Computed values

[PBEsol] AgNi₇ (space group P4/mmm): calculated E_gap = 0.00 eV
[MS-B86bl] ScZrRuCo (space group F4̄3m) (remark: doubtful: a missing or small moment may come from starting with too little spin, or none): average volume per atom = 16.3 Å^3/atom